Compound, Space group, System, Method, Result
hexagonal AlN (aluminum nitride), "P63mc, hexagonal", "Al PKA, wurtzite phase, 106 eV PKA bonded to 4 N, 192 atoms, T = 0 K, launched ~3° off [0001] and 3° off the vector to a bonded neighbor, aimed to miss the N atom 1.9 Å ahead by 0.1 Å, one MD run", r2SCAN molecular dynamics, "number of Al lattice sites left unoccupied 0.00; number of N lattice sites left unoccupied 2; residual misplaced atom count (interstitial, shifted or anti-site) 4; number of replacement atoms (excluding antisites) 3; final displacement of the primary knock-on atom 3.0 Å"
cubic AlAs (aluminum arsenide), "F-43m, cubic", "As PKA, PKA coordinated by 4 Al, 144-atom supercell, 0 K, recoil direction [0.32 -0.48 1], 26° from the direction to a bonded neighbor, impact parameter 1.1 Å with the Al atom 2.2 Å ahead, single trajectory, PKA energy 18.8 eV", r2SCAN molecular dynamics, "number of Al lattice sites left unoccupied 1; number of As lattice sites left unoccupied 0.00; residual misplaced atom count (interstitial, shifted or anti-site) 1; number of replacement atoms (excluding antisites) 0.00; final displacement of the primary knock-on atom 0.2 Å"